Simulation summary

formula; symmetry; functional; result
Zr3Sn7O20; P2/m, #10; the study of doping limits (r2SCAN, against HSE06's band edges); n-type Fermi-level pinning position below the conduction band edge -1.23 eV
Li2HoYTe4; P-3m1; the study of doping limits (r2SCAN+rVV10, against HSE06's band edges); "n-type Fermi-level pinning position below the conduction band edge -0.54 eV; lowest Fermi level attainable by p-type doping, referenced to the VBM 0.01 eV"
AgCuHgGeSe4; I-4, #82; the study of doping limits (r2SCAN, against HSE06's band edges); "n-type Fermi-level pinning position below the conduction band edge -0.25 eV; lowest Fermi level attainable by p-type doping, referenced to the VBM 0.36 eV; lesser of the p-type doping limit above EV and the n-type doping limit below EC -0.25 eV"
LaZnAsO; R-3m; the study of doping limits (r2SCAN, against HSE06's band edges); n-type Fermi-level pinning position below the conduction band edge 0.46 eV
Tl3In5S8; Cc, #9; the study of doping limits (r2SCAN, against HSE06's band edges); n-type Fermi-level pinning position below the conduction band edge 0.74 eV
lisiguangite (BiCuPtS3); -; the study of doping limits (r2SCAN, against HSE06's band edges); "n-type Fermi-level pinning position below the conduction band edge -0.13 eV; lowest Fermi level attainable by p-type doping, referenced to the VBM -0.39 eV"
Ba3Cu2Sc2O5Te2; I4/mmm, #139; the study of doping limits (r2SCAN, against HSE06's band edges); n-type Fermi-level pinning position below the conduction band edge 1.90 eV
CaTiO3 (calcium titanium trioxide); R3c, #161; the study of doping limits (r2SCAN, against HSE06's band edges); n-type Fermi-level pinning position below the conduction band edge -0.56 eV